zircon-type HfSiO4, Sc-on-Hf substitution (Sc(Hf)), charge 0, spin 1/2, about C1 symmetry, nucleus: O with 1 Si at 1.59 Å, 1 Hf at 2.16 Å and 1 Sc at 2.31 Å, 2.52 Å from the atom with the most spin | r²SCAN on HSE06 geometries (remark: a lower, rearranged state exists; in a test radical the isotropic part was over 25% off the all-electron value) | a_iso(¹⁷O): -9.18 MHz | ¹⁷O dipolar hyperfine coupling T (A∥ = a_iso + 2T): -12.0 MHz
the product complex of the gas-phase ligand exchange BHCl2 + AlH3 → BH2Cl + AlH2Cl, singlet | ωB97M-V//ωB97X-D3(BJ) (remark: not checked against measurements) | enthalpy minus the summed enthalpies of the isolated reactants, all at 298 K: -207.5 kJ/mol
W occupying an Al site at the coincidence-site-lattice Σ5 (310)[001] symmetric tilt boundary in θ-CuAl2, area per solute atom of 0.91 nm² | PBEsol (remark: not checked against measurements) | Rice-Wang embrittlement energy per solute atom, signed negative for embrittlers and positive for cohesion enhancers, solute at its lowest-energy site on either fracture surface: 0.17 eV
InGaZnO4 quenched into the amorphous state at 270 K ps⁻¹, Ga atom (neighbours O at 1.88, 1.88, 1.92 and 2.05 Å; H at 1.68 Å; nearest metal Zn at 3.12 Å; 1.68 Å from the defect) at an O vacancy with one H 2.3 Å away (charge -1; as H on metal; the missing O was bonded to 2 In and 2 Zn; the metals nearest to the vacant site are Zn at 1.6 Å, In at 1.8 Å, Zn at 1.9 Å, In at 2.3 Å and Ga at 3.4 Å) | r2SCAN (remark: not checked against measurements; a learned potential made the glass; it may ionize in a larger cell; metals trap two of the electrons, and in HSE06 such forms are almost never as stable as charge +1; without the cell's charged background, about 0.2 eV higher per unit of positive charge; with the core hole its sign may differ) | ΔE_B(Ga 1s, initial state) with respect to the pristine-film Ga average: -0.07 eV | initial-state Ga 1s core-level shift (CLS) from the same atom's binding energy in the pristine structure: -0.34 eV
hexagonal La2O3, pair made of a N-on-O substitution and the O vacancy (N(O)–V(O)), charge 0, spin 1/2, on the O site with 6 La at a mean 2.73 Å and the O site with 4 La at a mean 2.39 Å, about Cs symmetry, nucleus: La with 6 O at 2.30 to 2.74 Å, 5.66 Å from the atom with the most spin | r²SCAN on HSE06 geometries (remark: the isotropic part lacks core polarization) | A_iso(¹³⁹La): 121 MHz | anisotropic ¹³⁹La hyperfine coupling constant b (A∥ = a + 2b): 19.4 MHz
the gas-phase dissociative electron attachment e⁻ + SbMe2(NHtBu) → SbMe2⁻ + NHtBu | CCSD(T)//ωB97X-D3(BJ) (remark: not checked against measurements) | thermochemical threshold E_th(0 K): 1.70 eV
clean Si(100)-p(2×2) (buckled dimers) + 0.8 HCl/nm², recoil ejection of H from the surface, T = 0 K, cell area A = 1.18 nm², E_recoil = 3.683 eV, outward and ⊥ surface, H bound to 1 surface Si, height −0.49 Å relative to the topmost atom, single trajectory | r²SCAN molecular dynamics | displacement of H along the outward surface normal after 2.14 fs: 0.53 Å | displacement of H along the outward surface normal after 4.97 fs: 1.05 Å | displacement of H along the outward surface normal after 9.22 fs: 1.56 Å | displacement of H along the outward surface normal after 15.28 fs: 2.05 Å
CH3N(CH3)CHCH2 adsorbate on NiAl(100), Al-terminated | RPBE//rev-vdW-DF2 (remark: the same calculation in rev-vdW-DF2 missed its lab check on binding energies) | ΔG_ads (harmonic approximation, 200 °C, 10 Pa): 0.25 eV | ΔG_ads (harmonic approximation, 300 °C, 10 Pa): 0.56 eV | ΔG_ads (harmonic approximation, 400 °C, 10 Pa): 0.86 eV
Ga-Zn-O in the amorphous phase (Ga:Zn at. ratio 5:1), Ga atom (neighbours O at 1.83, 1.85 and 1.87 Å; H at 1.55 Å; nearest metal Ga at 3.08 Å; 1.55 Å from the defect) at an O vacancy holding one H (charge -1; as H on metal; the missing O was bonded to 3 Ga and 1 Zn; nearest metals Ga at 1.6 Å, Ga at 1.7 Å, Ga at 2.3 Å, Zn at 2.6 Å and Ga at 3.4 Å) | HSE06 ΔSCF on r²SCAN geometries (remark: not checked against measurements; a learned potential made the glass; metals trap two of the electrons; without the cell's charged background, about 0.2 eV higher per unit of positive charge) | ΔBE(Ga 2p) relative to the Ga mean in the defect-free film: -0.35 eV
reaction CHCHCCHCHCHO* + O* → CHCHCCHCHCO* + OH* on the Rh(100) surface | rev-vdW-DF2 (remark: not checked against measurements) | reaction energy with each species adsorbed separately: -0.46 eV
bare Ir(111), band of the C-C stretch of CH bonded to two C and Ru (the higher in wavenumber of 2 such; 2 modes per cell) at the reacting site after the step RuCp2 → Ru(C5H5)* + C5H5*, 1.0 nm² cell | r²SCAN+rVV10 (remark: such values missed their lab check in r2SCAN+rVV10; the product may have lower forms) | intensity-weighted harmonic frequency ΣI_iω_i/ΣI_i: 1372 cm-1 | ν̃_harm with H replaced by ²H: 1339 cm-1
H interstitial near the amorphous Y2O3/amorphous SiO2 interface, 5.6 Å into the amorphous Y2O3 from interface 2, bonded to 1 O + 1 Y at charge +1, bonded to 4 Y at charge -2, Fermi level at the VBM of amorphous Y2O3, against H2 molecules | r2SCAN (remark: one site in one model; its depth differs with its charge; not checked against measurements) | defect formation energy E_f for q = -1: 2.11 eV | defect formation energy E_f for q = -2: 6.74 eV